1. ScSbO4 (P21/c): DFT-PBEsol vt (polycrystal) 4.202 km s⁻¹, Debye temperature from elastic wave velocities 611.6 K
2. SnZnRh (F-43m), Ni(Zn), on 1 of 8 sublattice sites: MACE-MPA-0 (machine-learned potential) energy of substitution 0.70 eV
3. perovskite TiYO3 (Pnma): DFT-HSE06 calculated largest eigenvalue gap in the neighborhood of the Fermi level 2.875 eV, calculated electronic gap between occupied and empty levels 2.093 eV, maximum local spin moment 0.844 Bohr magnetons [expt.: band gap = 1.0 eV (Mott gap, approximate), ordered moment = 0.77 μB (powder, for Ti, low temperature, neutron diffraction)]
4. Hf3Ta2NbC6 (P-1), neutral C interstitial, 24-atom cell: OFR2 density of states N(E) averaged over approximately EF ± 0.4 eV 0.246 states/eV per atom
5. La3Ni (Pnma), (100) surface, 10.5 Å film: OFR2 vacuum work function 2.93 eV
6. ZnPt3Ba2Si4 (P-4m2), neutral B(i), 30-site supercell: DFT-PBEsol density of states N(E) averaged over approximately EF ± 0.4 eV 0.436 states/eV per atom
7. CoMnGe(10-10) surface (P63/mmc), thickness t = 13.9 Å: DFT-PBEsol average distance from each atom to its closest neighbor 2.376 Å, geometric slab thickness excluding atomic radii 12.83 Å, smallest interatomic separation 2.271 Å
8. LiNbO3-type ULiO3(11-20) surface, thickness t = 10.8 Å: DFT-r2SCAN calculated band gap Eg 0.95 eV
9. AgNi4La2P3 (P-4m2), neutral V(Ni) (site 1 of 3), 30-site supercell: WC density of states N(E) averaged over approximately EF ± 0.4 eV 0.539 states/eV per atom
10. CuCo2Ti3 (P-3m1): BEEF-vdW total magnetic moment per atom 0.16 μB/atom
11. Sr4MoAlO8 (Cmmm), neutral Mo interstitial, 28-atom cell: DFT-PBEsol density of states N(E) averaged over approximately EF ± 0.4 eV 0.276 states/eV per atom, near-EF spin polarization 65.32 %, total magnetic moment per cell 7.998 Bohr magnetons
12. ZnHgMg2Se4(100) surface (I-42m), thickness t = 8.9 Å: N12 IP 5.32 eV
13. Bi3GaAg3S8 (R-3m), neutral Ag(i), relative to the pure elements, supercell of 30 atoms: DFT-HSE06 (remark: doubtful: it includes the strain energy of another functional's geometry) defect formation energy -0.83 eV
14. Sn2ZnHgSb4 (I-4), Al(Sn) (site 2 of 2), on 1 of 8 sublattice sites: PET-OMat-S (machine-learned potential) energy of substitution -0.08 eV
15. GaZn4Au(110) surface (P4/mmm), thickness t = 4.8 Å: DFT-r2SCAN average distance from each atom to its closest neighbor 2.590 Å, geometric slab thickness excluding atomic radii 2.673 Å, smallest interatomic separation 2.571 Å
16. Sn3PtBa (Fmm2): DFT-PBEsol bulk modulus B 70 GPa
17. KRbSe5(010) surface (Cm), thickness t = 16.8 Å: HISS calculated band gap Eg 2.04 eV
18. SrAsO3 (C2/m): DFT-r2SCAN formation energy -2.09 eV/atom
19. RuCoCu2 (P4/mmm), (110) surface, 3.5 Å film: DFT-HSE06 (remark: doubtful: it includes the strain energy of another functional's geometry) surface formation energy 1.77 J m-2
20. Sn2SeSTe2 (Pm): DFT (LDA) (remark: doubtful: this method may have relaxed the cell to another structure than the given one) atomic volume 26.9 Å3/atom
21. Cr3KS5 (C2/m), neutral V(Cr) (site 4 of 4), relative to the pure elements, supercell of 36 atoms: MACE-MPA-0 (machine-learned potential) (remark: not the ground state) defect formation energy 2.81 eV
22. Sc2YGa2InN6 (Amm2): DFT-HSE06 (remark: doubtful: it includes the strain energy of another functional's geometry) energy relative to the composition-weighted average of InGa2Sc3N6 and InGa2Y3N6 in their Amm2 forms 12.51 meV per atom
23. Zn2RhBa(11-20) surface (R3m), thickness t = 4.4 Å: DFT-HSE06 density of states N(E) averaged over approximately EF ± 0.2 eV 0.335 states/eV per atom
24. Si6CGe5 (P1), neutral V(Ge) (site 3 of 3), relative to the pure elements, supercell of 36 atoms: DFT-PBEsol defect formation energy 2.09 eV
25. Rh (R-3m), (0001) surface, 19.6 Å film: DFT-HSE06 vacuum work function 4.88 eV [expt.: Rh (Fm-3m): work function = 4.65 eV]
26. Hf4NO (P21/c): SevenNet-0 (machine-learned potential) atomic volume 15.3 Å3/atom
27. Ru4Zn2SnGe (P4/mmm): DFT-r2SCAN density of states N(E) averaged over approximately EF ± 0.4 eV 0.865 states/eV per atom
28. CuCoCr4S8 (F-43m): PBEsol+DMFT largest long-lived d-shell local moment in the paramagnetic state 3.010 Bohr magnetons, instantaneous d-shell moment (maximum over sites) 3.266 Bohr magnetons
29. AlGa6AsSb6 (R3m), neutral O(i), 42-site supercell: DFT-r2SCAN density of states N(E) averaged over approximately EF ± 0.4 eV 0.124 states/eV per atom
30. In3B2P2As3 (Imm2): DFT-HSE06 calculated band gap Eg 0.28 eV
31. SrIrZn2 (P63/mmc), Au substituting for Zn, 1 in 16: HSE12s (remark: doubtful: the cells may differ in a second way, such as a distortion that only some of them made, so their differences needn't come from the stated change) density of states N(E) averaged over approximately EF ± 0.4 eV 0.418 states/eV per atom
32. Ag2RhMg3 (P-3m1): MACE-MPA-0 (machine-learned potential) atomic volume 17.2 Å3/atom